Computed values

According to r2SCAN meta-GGA, cobalt replacing palladium (site 1 of 2) in TiAl3-type Pd<sub>3</sub>In (1 of 24 replaced) has a ΔE<sub>sub</sub> of 0.68 eV. At the r2SCAN meta-GGA level, cadmium replacing molybdenum (4-fold site) in β′-molybdic oxide (space group P2<sub>1</sub>/c, monoclinic) (1 of 8 replaced) (remark: doubtful: it includes the strain energy of another functional's geometry) shows a ΔE<sub>sub</sub> of 11.34 eV. According to WC, scandium replacing silver in 3R-silver indium oxide (1 of 7 replaced) (remark: doubtful: it includes the strain energy of another functional's geometry) has a ΔE<sub>sub</sub> of -2.94 eV. At the HSE06 hybrid DFT level, calcium replacing copper in stannite-type Cu<sub>2</sub>ZnGeTe<sub>4</sub> (1 of 10 replaced) (remark: doubtful) shows a ΔE<sub>sub</sub> of -1.30 eV.